DFT results

r²SCAN+rVV10 gives amorphous Zn71In29 oxide (remark: a learned potential made the glass) a volumetric mass density of 6.10 g/cm^3.
r2SCAN predicts that an O monovacancy (V_O) in melt-quenched amorphous Al40O60 (at.%) (site average at EF = Ev, μ from the O2 molecule) (remark: the same calculation in HSE06 failed its lab check; a learned potential made the glass) has a ΔEf (charge state +2) of 0.11 eV, a ΔEf (charge state +1) of 3.62 eV, a ΔEf (charge state 0) of 6.22 eV, a ΔEf (charge state -1) of 11.00 eV and a ΔEf (charge state -2) of 15.27 eV.
r2SCAN predicts that amorphous Co75P25 (remark: a learned potential made the glass) has a phonon heat capacity Cv(500 K) in the harmonic approximation of 0.460 J/g·K and a phonon heat capacity Cv(600 K) in the harmonic approximation of 0.466 J/g·K.
r²SCAN+rVV10 predicts that melt-quenched amorphous (HfO2)0.718(La2O3)0.282 (remark: a learned potential made the glass) has a mass per unit volume of 7.923 g/cm^3, a Young's modulus of 104.580 GPa, a mean cation coordination number of 6.578, a mean bond length ⟨d⟩ of 2.294 Å and a formation energy E_f of -3.761 eV/atom.
r²SCAN+rVV10 predicts that melt-quenched amorphous Zr0.45Sr0.33Al0.17La0.05O0.813N0.498 (remark: a learned potential made the glass) has a Cahill minimum lattice thermal conductivity at room temperature of 0.86 W m⁻¹ K⁻¹, a Cahill–Pohl κ_min(T → ∞) of 0.96 W m⁻¹ K⁻¹, a longitudinal acoustic (LA) sound velocity vLA of 5.24 km s⁻¹ and a shear sound velocity of 2.72 km s⁻¹.
r²SCAN+rVV10 predicts that melt-quenched amorphous (Al2O3)0.258(MgO)0.34(HfO2)0.226(SiO2)0.176 (remark: a learned potential made the glass) has a Cahill minimum lattice thermal conductivity at room temperature of 1.2 W m⁻¹ K⁻¹, a Cahill–Pohl κ_min(T → ∞) of 1.4 W m⁻¹ K⁻¹, a longitudinal acoustic (LA) sound velocity vLA of 6.11 km s⁻¹ and a shear sound velocity of 3.26 km s⁻¹.
r2SCAN predicts that a-Fe84Sn16 (remark: a learned potential made the glass; some cells are partly ordered) has a phonon heat capacity Cv(500 K) in the harmonic approximation of 0.368 J/g·K and a phonon heat capacity Cv(600 K) in the harmonic approximation of 0.371 J/g·K.
r²SCAN with HSE06's shift predicts that amorphous Sb12Te78S10 (remark: a learned potential made the glass) has a refractive index at 1550 nm of 4.749.
r²SCAN+rVV10 gives melt-quenched amorphous (HfO2)0.528(Al2O3)0.138(La2O3)0.119(ZrO2)0.214 (remark: a learned potential made the glass) a phonon heat capacity Cv(500 K) in the harmonic approximation of 0.409 J/g·K and a phonon heat capacity Cv(600 K) in the harmonic approximation of 0.423 J/g·K.
a learned potential predicts that melt-quenched amorphous (Y2O3)0.274(SiO2)0.471(MgO)0.255 has a density (d) of 3.893 g/cm^3, an atomic density (N) of 76.867 atoms/nm³ and a mean cation coordination number of 5.368.
r²SCAN+rVV10 predicts that amorphous Ge50Ga20S30 (remark: a learned potential made the glass) has a phonon heat capacity Cv(500 K) in the harmonic approximation of 0.404 J/g·K and a phonon heat capacity Cv(600 K) in the harmonic approximation of 0.407 J/g·K.
r²SCAN with HSE06's shift gives melt-quenched amorphous Ge10Si28Te62 (remark: a learned potential made the glass; this method failed a lab check: Tauc gap, between like materials) a calculated optical band gap Eg from the Tauc plot of 0.935 eV.
r²SCAN+rVV10 gives melt-quenched amorphous (In2O3)0.645(Ga2O3)0.173(SiO2)0.182 (remark: a learned potential made the glass; this method failed its lab check; its conductivities tend to be low) a vibrational thermal conductivity at 100 K in the Allen–Feldman model of 0.422 W m⁻¹ K⁻¹, a vibrational thermal conductivity at 150 K in the Allen–Feldman model of 0.548 W m⁻¹ K⁻¹, a vibrational thermal conductivity at 200 K in the Allen–Feldman model of 0.634 W m⁻¹ K⁻¹, a vibrational thermal conductivity at 250 K in the Allen–Feldman model of 0.692 W m⁻¹ K⁻¹, a vibrational thermal conductivity at 400 K in the Allen–Feldman model of 0.781 W m⁻¹ K⁻¹ and a vibrational thermal conductivity at 500 K in the Allen–Feldman model of 0.807 W m⁻¹ K⁻¹.
r2SCAN gives a-Cu90Hf10 (at.%) (remark: a learned potential made the glass; some cells are partly ordered; not converged) a thermopower S at room temperature of 1.1 μV K⁻¹.
r²SCAN+rVV10 gives melt-quenched amorphous Ge9As47Te44 (remark: a learned potential made the glass) a mean Born effective charge of arsenic of 0.43 e, a mean Born effective charge of germanium of 1.98 e and a mean Born effective charge of tellurium of -0.87 e.
HSE06 predicts that Ru on In's site in amorphous In2O3 (remark: this method missed its lab check; a learned potential made the glass; often inside a band) has a standard deviation over sites of the vertical charge transition level above the VBM, charge +2 to +3 of 0.22 eV and a standard deviation over sites of the vertical charge transition level above the VBM, charge +2 to +1 of 0.11 eV.
r²SCAN+rVV10 gives melt-quenched amorphous Ge13Te8Se53S26 (remark: a learned potential made the glass) a mass per unit volume of 3.812 g/cm^3, a Young's modulus of 11.609 GPa, a mean number of nearest neighbours of 2.273, a mean bond length ⟨d⟩ of 2.336 Å and a formation energy E_f of -0.032 eV/atom.
r²SCAN+rVV10 gives amorphous Ti51Al31Nb18 oxide (remark: a learned potential made the glass) a mean Born effective charge of aluminum of 3.33 e, a mean Born effective charge of niobium of 5.77 e, a mean Born effective charge of oxygen of -2.34 e and a mean Born effective charge of titanium of 4.86 e.
r²SCAN+rVV10 gives amorphous Pb50Ba35Bi15 oxide (remark: a learned potential made the glass) a Cahill minimum lattice thermal conductivity at room temperature of 0.34 W m⁻¹ K⁻¹, a Cahill–Pohl κ_min(T → ∞) of 0.34 W m⁻¹ K⁻¹, a longitudinal acoustic (LA) sound velocity vLA of 2.38 km s⁻¹ and a shear sound velocity of 1.25 km s⁻¹.
r²SCAN+rVV10 predicts that melt-quenched amorphous (SnO2)0.57(ZnO)0.43 (remark: a learned potential made the glass) has a volumetric mass density of 6.36 g/cm^3.
r²SCAN+rVV10 predicts that melt-quenched amorphous Zn20Sn20O60 (at.%) (remark: a learned potential made the glass) has a phonon heat capacity Cv(500 K) in the harmonic approximation of 0.485 J/g·K and a phonon heat capacity Cv(600 K) in the harmonic approximation of 0.500 J/g·K.
r²SCAN+rVV10 predicts that melt-quenched amorphous (ZrO2)0.356(TiO2)0.322(Al2O3)0.149(HfO2)0.172 (remark: a learned potential made the glass) has a phonon heat capacity Cv(100 K) in the harmonic approximation of 0.174 J/g·K, a phonon heat capacity Cv(150 K) in the harmonic approximation of 0.283 J/g·K, a phonon heat capacity Cv(200 K) in the harmonic approximation of 0.372 J/g·K, a phonon heat capacity Cv(250 K) in the harmonic approximation of 0.440 J/g·K, a phonon heat capacity Cv(300 K) in the harmonic approximation of 0.491 J/g·K and a phonon heat capacity Cv(400 K) in the harmonic approximation of 0.557 J/g·K.
r²SCAN+rVV10 gives melt-quenched amorphous B71N29 (mass density 2.458 g cm⁻³) (remark: a learned potential made the glass) a phonon heat capacity Cv(500 K) in the harmonic approximation of 1.48 J/g·K and a phonon heat capacity Cv(600 K) in the harmonic approximation of 1.63 J/g·K.
HSE06 gives Ce substituting for La (Ce_La) in melt-quenched amorphous La18.18Si18.18O63.64 (at.%) (remark: this method failed its lab check; a learned potential made the glass; the carrier often lies away from the defect) a site-to-site spread (1σ) of the (0/-1) transition level above the valence band maximum of 0.38 eV.